Calculated properties

At the vdW-DF2 level, cubic Ag4ScLu3 (space group Im-3m) (remark: doubtful: it includes the strain energy of another functional's geometry) shows a formation energy of -0.3 eV per atom. At the PBE+U level, hexagonal ZnMn3ScO8 (space group P63mc) shows a formation energy of -2.3 eV per atom. According to MACE-MPA-0 (machine-learned potential), orthorhombic TaZrC2 (space group Imma) has a formation energy of -0.8 eV per atom. At the PW91 level, tetragonal Bi2MnCa (space group P4/nmm) (remark: not the ground state; doubtful: it includes the strain energy of another functional's geometry) shows a formation energy of -0.2 eV per atom. At the DFT (PBEsol) level, monoclinic Ge2ScSbTe5 (space group Cm) shows a formation energy of -0.4 eV per atom. According to MACE-MPA-0 (machine-learned potential), hexagonal InCaAs (space group P63/mmc) has a formation energy of -0.5 eV per atom. At the WC level, rhombohedral LiNa4F5 (space group R-3m) shows a formation energy of -2.8 eV per atom. According to PBEsol+D3, orthorhombic Al4AsSb3 (space group Amm2) has a formation energy of -0.2 eV per atom. At the DFT (PBE) level, monoclinic ScBAl2N4 (space group Pm) shows a formation energy of -1.1 eV per atom. At the DFT (PBE) level, Zr2NbSiO8 (space group Cmmm) shows a formation energy of -2.9 eV per atom. At the DFT (PBEsol) level, orthorhombic Mg3PAs (space group Pmm2) shows a formation energy of -0.6 eV per atom. According to DFT-LDA, rhombohedral NiPt3Hf4Ge4 (space group R3m) (remark: doubtful: it includes the strain energy of another functional's geometry) has a formation energy of -0.9 eV per atom. At the DFT (PBE) level, orthorhombic Pt3CoSi8 (space group Pmmm) shows a formation energy of -0.4 eV per atom. According to MACE-MPA-0 (machine-learned potential), Pb2HgSe2Te (space group Immm) has a formation energy of -0.3 eV per atom. In experiments on NaH (Fm-3m), the formation enthalpy is -56.275 kJ/mol (298.15 K). According to WC, rock salt NaH has a formation energy of -0.2 eV per atom. At the optB86b-vdW level, RuNi3SiGe3 (space group Pm) (remark: doubtful: it includes the strain energy of another functional's geometry) shows a formation energy of -0.4 eV per atom.